Simulation summary

Within PBEsol, monoclinic Ti3VO8 [C2/m, no. 12] is found to have a volume of 10.2 Å³/atom.